Calculated properties

4H-NbSe$_{2}$ (space group P$\bar{6}$m2, No. 187)
functional: LDA
mean density of states in a window of roughly ±0.4 eV centred on E$_{F}$: 0.740 states/eV per atom